Calculated properties

Formula & Symmetry & Case & Functional & Remark & Result & lab value \\
\hline
Li$_2$S$_4$SnZn & Pc, #7 & - & DFT-r2SCAN & signs depend on the cell's orientation & clamped-ion electro-optic coefficient r$_{11}$ 2.23 pm/V; clamped-ion electro-optic coefficient r$_{21}$ -1.04 pm/V; clamped-ion electro-optic coefficient r$_{62}$ -1.04 pm/V; clamped-ion electro-optic coefficient r$_{31}$ -0.85 pm/V; clamped-ion electro-optic coefficient r$_{53}$ -0.81 pm/V; clamped-ion electro-optic coefficient r$_{42}$ -0.55 pm/V & - \\
NdPd2Si & Pnma & - & DFT-r2SCAN & - & electron-phonon coupling parameter λ$_{ep}$ 0.47; Σλ_ν/λ for the three lowest phonon branches (ν = 1–3) 20 %; critical temperature for superconductivity with the 4f electrons treated as nonmagnetic 0.61 K; T$_c$ (anisotropic gap, no 4f moments) 0.68 K; McMillan estimate of T$_c$ with the 4f electrons treated as non-magnetic 0.72 K; superconducting T$_c$^AD with 4f magnetism ignored 0.73 K & - \\
Y2NiRuO6 & P21/c & - & r²SCAN+U & without LO-TO splitting & highest optical phonon frequency at Γ 665 cm-1 & - \\
GaS$_6$Y$_3$ & Cmc2$_1$, #36 & - & DFT-r2SCAN & - & percentage change in lattice constant a for a volume change of 1% 0.29; percent change in lattice parameter b per 1% change in volume 0.42; % change in c per 1% change in cell volume 0.29 & - \\
CrF$_8$H$_2$Na$_2$ & C2/m, #12 & - & r²SCAN+U and HSE06 & - & ω$_{LO}$,max 3310 cm-1 & - \\
Pd$_2$SiSnSr & P4/nmm, #129 & - & DFT-r2SCAN & - & Drude plasma energy 4.8 eV; RMS Fermi speed 0.63 ×10⁶ m/s; N(E$_F$) for both spins 0.45 per eV per atom; electron-phonon coupling parameter λ$_{ep}$ 0.67; electron–phonon transport coupling constant λ$_{tr}$ 0.76; phonon energy at which the cumulative transport electron-phonon coupling reaches half its total 8.0 meV & - \\
AsFeP & P2$_1$/c, #14 & at T = 600 K & DFT-r2SCAN & - & cubic-to-harmonic force ratio in percent at classical thermal displacements 16; percentage contribution of four-phonon processes to the scattering of heat-carrying phonons 5; percentage of κ$_{lat}$ carried by phonon coherences 1 & - \\
CaS$_7$Y$_4$ & Cm, #8 & - & DFT-r2SCAN & - & average longitudinal optical (LO) phonon energy 30 meV & - \\
BaSrW2O8 & I-4m2 & - & DFT-r2SCAN & - & C$_{11}$ 115 GPa; C$_{12}$ 21.5 GPa; C$_{13}$ 36.4 GPa; C$_{33}$ 140 GPa; C$_{44}$ 17.6 GPa; C$_{66}$ 2.6 GPa & - \\
BCl$_{12}$Sc$_7$ & R3, #146 & at T = 600 K & DFT-r2SCAN & - & 50% thermal conductivity accumulation frequency 45 cm-1; 90% thermal conductivity accumulation frequency 100 cm-1 & - \\
C$_4$H$_4$CdN$_{10}$ & Pbcn, #60 & - & r²SCAN+rVV10 & - & average on-site force constant of Cd 116 N/m; average on-site force constant of C 848 N/m; average on-site force constant of N 637 N/m; average on-site force constant of H 262 N/m & - \\
CdIn$_4$P$_4$Se & R3m, #160 & at T = 300 K & r²SCAN+rVV10 & - & cubic-to-harmonic force ratio in percent at classical thermal displacements 18; percentage contribution of four-phonon processes to the scattering of heat-carrying phonons 23; percentage of κ$_{lat}$ carried by phonon coherences 1 & - \\
Nb2Co2InSb & I-42d & holes & HSE06 with spin–orbit coupling & - & peak thermoelectric power factor per relaxation time at 300 K for a thermopower magnitude of 100 μV/K or more 5.4 ×10¹⁰ W/(m K² s) & - \\
AgO$_8$P$_2$W & C2/m, #12 & - & r²SCAN+U and HSE06 & - & static dielectric constant 8.8 & - \\
Gd6MoO12 & R-3 & at 300 K & DFT-r2SCAN & - & grain-interior phonon thermal conductivity parallel to a at 100 nm grain size 2.2 W m⁻¹ K⁻¹; κ$_L$ along b in a single 100 nm grain 2.2 W m⁻¹ K⁻¹; c-axis κ$_{ph}$ within one 100 nm crystallite 2.5 W m⁻¹ K⁻¹ & - \\
MgTi$_2$O$_5$ (magnesium dititanate) & C2/c, #15 & - & DFT-r2SCAN & - & static dielectric constant 33.5 & MgTi2O5 (pseudobrookite type, Cmcm): static permittivity 16 (ceramic, 293 K, at 1 MHz) \\
alpha-zirconium sulphate & - & - & DFT-r2SCAN & - & r.m.s. amplitude of vibration of zirconium parallel to the a axis at 298 K 0.068 Å; RMS atomic displacement (Zr, b axis, 298 K) 0.070 Å; root mean square atomic displacement (Zr, ∥ c, 298 K) 0.071 Å; r.m.s. amplitude of vibration of sulfur parallel to the a axis at 298 K 0.068 Å; RMS atomic displacement (S, b axis, 298 K) 0.073 Å; root mean square atomic displacement (S, ∥ c, 298 K) 0.078 Å & - \\
CsCu$_2$Sc$_3$Te$_6$ & C2/m, #12 & - & r²SCAN and r²SCAN+rVV10 & - & static dielectric constant 19.1 & - \\
BNaO$_5$U & Pbcm, #57 & - & DFT-r2SCAN & without LO-TO splitting & highest optical phonon frequency at Γ 1406 cm-1 & - \\
MnO$_4$SnZn & P4$_1$22, #91 & at T = 300 K & r²SCAN+U & - & median free path of the heat carriers 110 nm; κ-weighted median phonon speed 3.1 km s⁻¹; thermal-conductivity-weighted median phonon lifetime 27 ps & - \\
SeTe$_2$ & R3m, #160 & - & r²SCAN+rVV10 and r²SCAN & - & phonon frequency ω of the mode with the highest Raman intensity 135 cm-1; area fraction of the most intense Raman line in per cent 56; scattering efficiency of the strongest Raman-active phonon 200000 ×10⁻⁹ per cm per sr; total Raman scattering efficiency 350000 ×10⁻⁹ per cm per sr; average electronic contribution to the dielectric constant 22.41 & - \\
HfMnO$_6$Sn & P4$_2$nm, #102 & - & r²SCAN+U and HSE06 & - & static dielectric constant 17.9 & - \\
BaCu$_2$Se$_2$ & I4/mmm, #139 & - & HSE06 with spin–orbit coupling & - & intrinsic a-axis thermopower at 600 K -751 uV/K; intrinsic a-axis thermopower at 900 K -494 uV/K; intrinsic Seebeck coefficient along the c axis at 600 K 1100 uV/K; intrinsic Seebeck coefficient along the c axis at 900 K 802 uV/K & - \\
BiO$_6$PtTe & P$\bar{3}$1c, #163 & - & DFT-r2SCAN & has imaginary modes; without LO-TO splitting & highest optical phonon frequency at Γ 589 cm-1 & - \\
Gd$_2$Mg$_3$Ni$_2$ & Cmmm, #65 & - & DFT-PBEsol & - & spin-resolved plasma frequency ω$_p$ (each spin) 2.6 eV; DOS at E$_F$ per spin channel 0.30 per eV per atom; electron-phonon coupling strength for carriers of either spin 0.33; electron–phonon transport coupling constant λ$_{tr}$ for carriers of either spin 0.31 & - \\
δ-gallium monoselenide & P6$_3$mc, #186 & at T = 600 K & r²SCAN+rVV10 & - & median group velocity of heat-carrying phonons along the direction of lowest thermal conductivity 1.2 km s⁻¹; median phonon lifetime (heat-carrying modes, minimum-κ direction) 43 ps & - \\
BeK$_4$P$_2$ & R$\bar{3}$m, #166 & at T = 300 K & r²SCAN+rVV10 & - & cubic-to-harmonic force ratio in percent at classical thermal displacements 23; percentage contribution of four-phonon processes to the scattering of heat-carrying phonons 12; percentage of κ$_{lat}$ carried by phonon coherences 9 & - \\
AsO$_7$P$_2$ & P1, #1 & - & DFT-r2SCAN & signs depend on the cell's orientation & d22 coefficient for second-harmonic generation 0.75 pm/V; d14 coefficient for second-harmonic generation 0.68 pm/V; d33 coefficient for second-harmonic generation 0.55 pm/V; d32 coefficient for second-harmonic generation -0.44 pm/V & - \\
O3-NaScO2 & R-3m & at 600 K & DFT-r2SCAN & - & median group velocity of heat-carrying phonons along the direction of lowest thermal conductivity 3.3 km s⁻¹; median phonon lifetime (heat-carrying modes, minimum-κ direction) 2.8 ps & - \\
Br$_9$Cs$_3$Y$_2$ & R$\bar{3}$c, #167 & - & r²SCAN+rVV10 & - & average Cs vibrational frequency ω$_{av}$ 45 cm-1; average Y vibrational frequency ω$_{av}$ 155 cm-1; average Br vibrational frequency ω$_{av}$ 92 cm-1 & - \\
Be$_3$O$_4$Sr & P$\bar{6}$2c, #190 & at T = 600 K & DFT-r2SCAN & - & cubic-to-harmonic force ratio in percent at classical thermal displacements 19; percentage contribution of four-phonon processes to the scattering of heat-carrying phonons 13; percentage of κ$_{lat}$ carried by phonon coherences 15 & - \\
CaBr$_2$·6H$_2$O & P321, #150 & - & r²SCAN+rVV10 & - & vibrational Helmholtz free energy at 50 K 197 meV per atom; vibrational Helmholtz free energy at 100 K 195 meV per atom; vibrational Helmholtz free energy at 200 K 187 meV per atom; vibrational Helmholtz free energy at 298 K 172 meV per atom; vibrational Helmholtz free energy at 600 K 101 meV per atom; vibrational Helmholtz free energy at 1000 K -35 meV per atom & - \\